Computed values

Calculations on Al$_3$As$_2$Sb (space group P3m1) (ε$_{biax}$ = +2% in the (0001) plane) with HSE yield a calculated band gap of 1.33 eV.
Calculations on CaSnSSe (space group Pmm2) with r²SCAN yield an energy of formation of -1.38 eV per atom.
Calculations on Cs$_2$AcLaSe$_2$S$_2$ (space group P2/m) with HSE yield a highest zone-centre vibration of the computed cell of 219.7 cm⁻¹ and an energy of mixing from Cs2AcLaS4 and Cs2AcLaSe4 in the P2/m structure of 12.66 meV/atom.
Calculations on Ni4CuAgAl2 (space group Cmmm) with LAK yield a density of states within about 0.4 eV of the Fermi level of 0.396 states/eV per atom.
Calculations on YSi$_2$TaSe$_8$ (space group I$\bar{4}$m2) with GGA-PBEsol yield a lowest optical phonon at the zone centre (negative if imaginary) of -52.19 cm⁻¹.
With GGA-PBEsol, we obtain for Rb2LaBiTeS3 (space group Pm) an energy of formation of -1.27 eV per atom.
Calculations on ScCoC$_2$ (space group P4/nmm) with OFR2 yield a density of states within about 0.2 eV of the Fermi level of 0.150 states/eV per atom.
Calculations on CaIn$_2$P$_2$ (space group R$\bar{3}$m) with r²SCAN (remark: without LO-TO splitting) yield a top optical phonon of 286 cm⁻¹.
Calculations on Rb$_4$HIBr$_2$ (space group P2/m) with optB88-vdW (remark: doubtful) yield a hole mass (harmonic mean over directions) of 4.808 m_e.
With SevenNet-l3i5 (machine-learned potential), we obtain for SrOs$_2$O$_6$ (space group P$\bar{3}$1m) (+1.5% biaxial strain parallel to (0001), zero out-of-plane strain) a lowest optical phonon at the zone centre (negative if imaginary) of 93.30 cm⁻¹.
Calculations on Sr$_2$Fe$_2$OS$_2$Br$_2$ (space group I4/mmm) with r²SCAN yield a density of states within about 0.2 eV of the Fermi level of 0.184 states/eV per atom, a spin polarisation near the Fermi level of -29.16 % and a largest spin moment on one atom of 3.465 μB.
With GGA-PBEsol, we obtain for ordered Na$_{1.5}$Li$_{0.5}$Te (space group P$\bar{4}$m2) a hole mass (harmonic mean over directions) of 0.599 m_e, a shear modulus (Hill average) of 10.80 GPa, a Young's modulus (Hill average) of 27.78 GPa, an elastic constant C11 of 36.56 GPa and an elastic constant C12 of 14.20 GPa.
As measured, Al2S3 (wurtzite) has a band gap of 4.1 eV (298 K). With GGA-PBEsol, we obtain for Al$_2$S$_3$ (space group I4$_1$md) a calculated band gap of 3.00 eV.
Calculations on HfNb$_5$N$_6$ (space group P$\bar{6}$m2) with LDA yield a density of states within about 0.4 eV of the Fermi level of 0.245 states/eV per atom.
Calculations on MgTi$_2$Mo (space group P4/mmm) with GGA-PBEsol yield a bulk modulus of 96 GPa.
Calculations on Ba$_3$Mg$_5$Ge$_4$ (space group P$\bar{4}$3m) with r²SCAN (remark: doubtful: the cell and its end members may not have kept one structure) yield an energy of mixing from Mg2Ge and Ba2Ge in the Fm-3m structure of 133.6 meV/atom.
With HSE12s, we obtain for La$_2$Co$_2$RhNi (space group C2/m) (remark: doubtful: it relaxed to a cell whose proportions differ from the given one's by over 8%) a density of states within about 0.4 eV of the Fermi level of 0.479 states/eV per atom, a spin polarisation near the Fermi level of 12.31 % and a largest spin moment on one atom of 2.372 μB.
With r²SCAN, we obtain for Cd$_6$Te$_5$Se (space group Cm) (ε$_{biax}$ = +1.5% in the (010) plane) an energy relative to the unstrained cell of 3.036 meV/atom and a mean in-plane stress, positive in tension of 0.956 GPa.
Calculations on ScCo$_2$Al (space group Fm$\bar{3}$m) with RPA@PBEsol (remark: doubtful: it includes the strain energy of another functional's geometry) yield an energy of formation of -0.44 eV per atom.
With SevenNet-l3i5 (machine-learned potential), we obtain for ZrRuCuZn (space group Pmmm) (remark: doubtful: it relaxed to a cell whose proportions differ from the given one's by over 8%; without LO-TO splitting) a top optical phonon of 204 cm⁻¹.
Calculations on Cu$_3$Ge (space group Pm$\bar{3}$m) with r²SCAN yield a volume of 12.4 Å³ per atom.
With PET-MAD-S 1.6 (machine-learned potential), we obtain for Pd$_5$SnAs (space group P4/mmm) an elastic constant C44 of 51.08 GPa, a Poisson's ratio (Hill average) of 0.353, a longitudinal speed of sound in a polycrystal of 4.324 km/s, a transverse speed of sound in a polycrystal of 2.064 km/s and an elastic Debye temperature of 272.8 K.
With HISS, we obtain for Au3Co2NiO6 (space group C2/m) (remark: not the ground state) a density of states within about 0.4 eV of the Fermi level of 0.049 states/eV per atom, a spin polarisation near the Fermi level of 61.82 % and a largest spin moment on one atom of 1.735 μB.
With HSE, we obtain for ordered SrS$_{0.5}$Se$_{0.5}$ (space group R$\bar{3}$m) a calculated smallest direct gap of 3.780 eV.